DFT results

HfPtSi (space group No. 62) by GGA-PBEsol (remark: without LO-TO splitting) → highest Γ-point phonon frequency 394 1/cm
t-lanthanum vanadate, under biaxial strain of +3% in the (100) plane by LDA (remark: doubtful) → directional harmonic mean hole mass ⟨1/m_h*⟩⁻¹ 1.446 m_e